{"compound": "bare Ru(0001)", "system": "Xe atom (bonded to Ru of the surface) of reacted XeF2 (split into Xe (on Ru) and 2 × F (on Ru)), coverage 0.99 per nm²", "method": "RPBE ΔSCF on r2SCAN+rVV10 geometries", "remark": "its lab check passed, but had no case like this; other products may be lower", "Xe 3d5/2 binding energy (referenced to the Fermi level, calibrated to one measured line) [eV]": 670.14}
{"compound": "α-cristobalite SiO2(101) with 4.9 Q³ silanols/nm²", "system": "Xe atom (in FXe; bonded to F, and to O of the surface) of reacted XeF2 (split into FHOXe (with OH from the slab, with no bond to the surface) and F (on Si)), at a coverage of 0.61/nm²", "method": "PBEsol ΔSCF on r2SCAN+rVV10 geometries", "remark": "its lab check passed, but had no case like this; other products may be lower; less sure, as electrons probably drifted into a level that the hole pulls down", "Xe 3d5/2 binding energy (referenced to the vacuum level of the adsorbate-free surface, calibrated to one measured line) [eV]": 677.96}
{"compound": "Si(100)-(2×1):H,OH with one of each on every dimer and all OH along the same edge of the row", "system": "Xe atom (no bond to the surface) of reacted XeF2 (split into Xe (with no bond to the surface) and 2 × F (on Si)), at a coverage of 0.85/nm²", "method": "PBEsol ΔSCF on r2SCAN+rVV10 geometries", "remark": "its lab check passed, but had no case like this; other products may be lower", "Xe 3d5/2 binding energy (referenced to the vacuum level of the adsorbate-free surface, calibrated to one measured line) [eV]": 674.83}
{"compound": "bare NiAl(110)", "system": "Xe atom (no bond to the surface) of reacted XeF2 (split into Xe (with no bond to the surface) and 2 × F (on Al)), coverage 1.08 per nm²", "method": "RPBE ΔSCF on r2SCAN+rVV10 geometries", "remark": "its lab check passed, but had no case like this; other products may be lower; the hole is probably overscreened in this small cell", "Xe 3d5/2 binding energy (referenced to the Fermi level, calibrated to one measured line) [eV]": 670.41}
{"compound": "bare amorphous InGaZnO4", "system": "Xe atom (bonded to Zn of the surface) of reacted XeF2 (split into Xe (on Zn) and 2 × F (on Ga)), coverage 0.86 per nm²", "method": "PBEsol ΔSCF on r2SCAN+rVV10 geometries", "remark": "its lab check passed, but had no case like this; one small patch, and a learned potential made the glass; other products may be lower", "Xe 3d5/2 binding energy (referenced to the vacuum level of the adsorbate-free surface, calibrated to one measured line) [eV]": 676.51}
{"compound": "clean C54 TiSi2(001) surface", "system": "Xe atom (bonded to Ti of the surface) of reacted XeF2 (split into Xe (on Ti) and 2 × F (on Ti)), at a coverage of 0.64/nm²", "method": "RPBE ΔSCF on r2SCAN+rVV10 geometries", "remark": "its lab check passed, but had no case like this; the thin slab distorts; the surface is metastable, as it has a lower form; other products may be lower", "Xe 3d5/2 binding energy (referenced to the Fermi level, calibrated to one measured line) [eV]": 671.07}